Within HSEsol+SOC, TaRh (Pmma, no. 51) is found to have a calculated band-gap energy of 0.00 eV. In the lab, TaRh (phase not stated) shows a band gap of 0 eV (a metal, no gap).

Within DD-RSH-CAM, Fr2NiH4 (I4/mmm, no. 139) (under an applied pressure of 1.5 GPa) is found to have a calculated band-gap energy of 4.63 eV.

Within OFR2, Ir3Co (I4/mmm, no. 139) (-1% [001] uniaxial strain) is found to have a calculated band-gap energy of 0.00 eV.

Within HSE, Zr2HfS2Se4 (P3m1, no. 156) is found to have a calculated band-gap energy of 0.99 eV.

Within HSE, Si7GeSn6 (Imm2, no. 44) is found to have a calculated band-gap energy of 0.36 eV.

Hf2FePtSb2 (I-42d, no. 122) ((001) biaxial strain, ε = +1.2%) was studied in r²SCAN, where its calculated band-gap energy equals 1.24 eV.

RuGaF6 (R-3, no. 148) was studied in HSE03, where its calculated band-gap energy equals 2.46 eV.

Within HSE, Zr3InN2 (P63/mmc, no. 194) is found to have a calculated band-gap energy of 0.00 eV.

Within r²SCAN, CClN (Pmmn, no. 59) (under an applied pressure of 1.5 GPa) is found to have a calculated band-gap energy of 5.97 eV.

Hf2PdAs4 (P-4m2, no. 115) (sheared by +2.25% between the [110] and [001] axes) was studied in HSE, where its calculated band-gap energy equals 0.00 eV.

Within GGA-PBEsol, HfAu2 (I4/mmm) (at 6 GPa) is found to have a calculated band-gap energy of 0.00 eV.

monoclinic WO3 (P21/c) (+0.5% biaxial strain in the (010) plane) was studied in HSE, where its calculated band-gap energy equals 2.65 eV. As measured, unstrained WO3 (P21/c) has a band gap of 2.8 eV (approximate).

Within B3LYP, B3 AlAs is found to have a calculated band-gap energy of 2.91 eV. In the lab, it shows a band gap of 2.2 eV (0 K).

CaIrO3-type MgSiO3 (under an applied pressure of 1.5 GPa) was studied in r²SCAN, where its calculated band-gap energy equals 6.11 eV. In experiments on MgSiO3 (enstatite, Pbca) at ambient pressure, the band gap is 8.8 eV (300 K, normal-incidence specular reflectance).

Within HSE06+D3(BJ), Bi2Te3-type In2Te3 (R-3m, no. 166) is found to have a calculated band-gap energy of 0.00 eV. Experimentally, In2Te3 (β, F-43m) has a band gap of 1.02 eV (300 K, indirect, optical).

CsPbGeO3F (P-6m2, no. 187) was studied in GW (G0W0@r2SCAN), where its calculated band-gap energy equals 4.78 eV.